We ran DFT-PBEsol on triclinic WLi2O4 in P-1, no. 2 and found that its energy of formation is -2.25 eV per atom. In the lab, WLi2O4 (hexagonal, R-3) shows a formation enthalpy of -1603.7 kJ/mol (298 K).

When rutile GeO2 in P42/mnm, no. 136 is calculated with DFT (r2SCAN), the energy of formation is -1.77 eV per atom. Experimentally, it has a formation enthalpy of -138.66 kcal/mol (tetragonal, 298 K, fluorine bomb calorimetry).

We ran r2SCAN+rVV10 on cubic AlInCs2Cl6 in Fm-3m, no. 225 and found that its energy of formation is -1.93 eV per atom.

When cubic InCdMgY in F-43m, no. 216 is calculated with DFT-PBEsol, the energy of formation is -0.37 eV per atom.

When rhombohedral Sr3Ge2C6H3 in R3m, no. 160 is calculated with DFT-PBEsol, the energy of formation is -0.32 eV per atom.

When orthorhombic AlHS2 in Pna21, no. 33 is calculated with DFT (r2SCAN), the energy of formation is -0.81 eV per atom.

When trigonal PbTlAs in P-3m1, no. 164 is calculated with DFT (r2SCAN), the energy of formation is 0.00 eV per atom.

When CaY2Ge in R-3m (no spin) is calculated with DFT (r2SCAN), the energy of formation is -0.36 eV per atom.

When orthorhombic CoMgSi2 in Cmcm, no. 63 is calculated with DFT-PBE, the energy of formation is -0.36 eV per atom.

We ran r2SCAN+rVV10 on LuTaO4 in I41/a and found that its energy of formation is -3.57 eV per atom.

When rhombohedral CaGe4Sb3Te2 in R-3m, no. 166 is calculated with DFT (r2SCAN), the energy of formation is -0.14 eV per atom.

When monoclinic PbSrO2 in P21/m, no. 11 is calculated with rev-vdW-DF2, the energy of formation is -2.04 eV per atom.

We ran DFT (r2SCAN) on cubic OsTi6Ge in Pm-3, no. 200 and found that its energy of formation is -0.39 eV per atom.

When trigonal VNiBa2S6 in P-3m1, no. 164 is calculated with DFT-PBEsol, the energy of formation is -1.24 eV per atom.

When cubic Bi4Na3 in I-43d, no. 220 is calculated with r2SCAN+rVV10, the energy of formation is -0.14 eV per atom.

We ran hybrid DFT (HSE06) on rhombohedral TaAgO3 in R-3c, no. 167 and found that its energy of formation is -2.09 eV per atom.